First-principles data

Li2Cd2PBi (R3m)
functional: HSE06 hybrid DFT
remark: doubtful: it includes the strain energy of another functional's geometry
formation energy from the elements: -0.39 eV per atom

Cs5HBr4 (I4/m)
functional: r2SCAN meta-GGA
formation energy from the elements: -1.73 eV per atom

Ti3Ru4Cu (Pmmm)
functional: LAK
remark: doubtful: it includes the strain energy of another functional's geometry
formation energy from the elements: -0.55 eV per atom

ScGaAlN3 (Imm2)
functional: LAK
remark: doubtful: it includes the strain energy of another functional's geometry
formation energy from the elements: -1.12 eV per atom

CuSn2 (Pnnm)
functional: DFT (PBEsol)
formation energy from the elements: 0.03 eV per atom

InGa3N3As (P3m1)
functional: HSE06 hybrid DFT
formation energy from the elements: -0.11 eV per atom

YIn4P5 (I-4m2)
functional: HSE06 hybrid DFT
formation energy from the elements: -0.49 eV per atom

CaSiPAs (I212121)
functional: DFT (PBEsol)
formation energy from the elements: -0.63 eV per atom

Na2Ti2O5 (C2/m)
functional: DFT (PBEsol)
formation energy from the elements: -2.68 eV per atom
measured: Na2Ti2O5 (orthorhombic): formation enthalpy -2.8948 eV/atom (298 K)

SrHOBr (P63mc)
functional: vdW-DF2
formation energy from the elements: -2.34 eV per atom

Fr2CsCuF6 (Fm-3m)
functional: DFT (PBEsol)
formation energy from the elements: -2.25 eV per atom

Si6CSn4Ge (P1)
functional: r2SCAN meta-GGA
formation energy from the elements: 0.27 eV per atom